First-principles data

compound & space group & system & functional & remark & result \\
\hline
rhombohedral LaAlO$_{3}$ & - & W-for-Al substitution, at the chemical-potential limit giving the lowest formation energy, Δμ(W) = 0 eV, Δμ(Al) = -3.34 eV (elemental references) & r2SCAN with HSE06 band edges & the defect may not keep this charge in a larger cell; not checked against measurements & formation energy with Fermi level at valence band top (charge -2) 13.14 eV; formation energy with Fermi level at valence band top (charge -3) 18.79 eV \\
tetragonal ordered Ga$_{0.5}$Al$_{0.5}$Sb & P$\bar{4}$m2 & Ni-for-Al substitution, ordered alloy, under the most favorable growth conditions for the defect, Δμ_Ni = -0.86 eV and Δμ_Al = -0.48 eV relative to the elemental phases & r2SCAN+rVV10 with HSE06 band edges & the defect may not keep this charge in a larger cell; not checked against measurements & formation energy with Fermi level at valence band top (charge +1) 2.35 eV; formation energy with Fermi level at valence band top (charge -3) 4.98 eV \\
diamond (C) & - & interstitial Zn atom, dopant-favourable growth limit, μ_Zn − μ_Zn(elemental) = 0 eV & r2SCAN with HSE06 band edges & a lower state may be missing; not converged with the cell's size; not checked against measurements & formation energy with Fermi level at valence band top (charge -1) 21.35 eV \\
ordered Hf$_{0.5}$Zr$_{0.5}$O$_{2}$ & P$\bar{1}$ & interstitial Mn atom, ordered phase of the alloy, optimal growth conditions for incorporation, Mn chemical potential 0 eV relative to its elemental reference & r2SCAN with HSE06 band edges & a lower state may be missing; not checked against measurements & formation energy with Fermi level at valence band top (charge +3) -6.93 eV; formation energy with Fermi level at valence band top (charge +2) -4.71 eV; formation energy with Fermi level at valence band top (charge +1) -0.79 eV; formation energy with Fermi level at valence band top (charge 0) 3.66 eV; formation energy with Fermi level at valence band top (charge -1) 8.29 eV; formation energy with Fermi level at valence band top (charge -2) 13.39 eV \\
cubic ordered In$_{0.25}$Al$_{0.75}$As & P$\bar{4}$3m & Au-for-Al substitution, ordered alloy, under the most favorable growth conditions for the defect, Δμ_Au = 0 eV and Δμ_Al = -1.17 eV relative to the elemental phases & r2SCAN with HSE06 band edges & not checked against measurements & formation energy with Fermi level at valence band top (charge -1) 2.42 eV; formation energy with Fermi level at valence band top (charge -2) 3.67 eV; formation energy with Fermi level in mid gap 1.35 eV \\
CaF2 & Fm-3m & Cd on Ca's site, in the growth that favours it most, with chemical potentials relative to the elements of -5.32 eV for Cd and -10.54 eV for Ca & r2SCAN with HSE06 band edges & not checked against measurements & formation energy with Fermi level at valence band top (charge 0) 0.02 eV; formation energy with Fermi level at valence band top (charge -1) 7.91 eV; formation energy with Fermi level at valence band top (charge -2) 15.67 eV; formation energy with Fermi level in mid gap 0.02 eV \\
hexagonal La$_{2}$O$_{3}$ & - & interstitial Co atom, dopant-favourable growth limit, μ_Co − μ_Co(elemental) = 0 eV & r2SCAN with HSE06 band edges & a lower state may be missing; not checked against measurements & formation energy with Fermi level at valence band top (charge -3) 17.56 eV; formation energy with Fermi level in mid gap 2.49 eV \\
cubic ordered InAs$_{0.25}$P$_{0.75}$ & P$\bar{4}$3m & interstitial Fe atom, ordered phase of the alloy, optimal growth conditions for incorporation, Fe chemical potential -0.25 eV relative to its elemental reference & r2SCAN+rVV10 with HSE06 band edges & a lower state may be missing; not checked against measurements & formation energy with Fermi level at valence band top (charge +3) 1.00 eV; formation energy with Fermi level at valence band top (charge +2) 0.97 eV; formation energy with Fermi level at valence band top (charge +1) 1.48 eV; formation energy with Fermi level in mid gap 2.05 eV \\
galena (PbS) & Fm$\bar{3}$m & As-for-S substitution, at the chemical-potential limit giving the lowest formation energy, Δμ(As) = 0 eV, Δμ(S) = -1.17 eV (elemental references) & r2SCAN+rVV10 with HSE06 band edges & not checked against measurements & formation energy with Fermi level at valence band top (charge +1) 1.31 eV; formation energy with Fermi level at valence band top (charge -1) 0.64 eV; formation energy with Fermi level in mid gap 0.24 eV \\
YAG (Y3Al5O12) & Ia-3d & Rh on Al's site, on the 16a site with 6 O neighbours at a mean 1.92 Å, in the growth that favours it most, with chemical potentials relative to the elements of -0.43 eV for Rh and -6.49 eV for Al & r2SCAN with HSE06 band edges & a lower state may be missing; the defect may not keep this charge in a larger cell; an unsure finite-size correction; not checked against measurements & formation energy with Fermi level at valence band top (charge +4) -2.35 eV \\
ferroelectric LiTaO$_{3}$ & - & interstitial Au atom, using elemental reference phases for the atomic chemical potentials & HSE06 & a lower state may be missing; an unsure finite-size correction; the guest may have taken a host atom's site; not checked against measurements & formation energy with Fermi level at valence band top (charge +5) -6.87 eV \\
c-BN & - & Li-for-B substitution, at the chemical-potential limit giving the lowest formation energy, Δμ(Li) = -0.7 eV, Δμ(B) = -1.6 eV (elemental references) & r2SCAN with HSE06 band edges + a polaron self-interaction correction & not checked against measurements & formation energy with Fermi level at valence band top (charge -1) 7.08 eV \\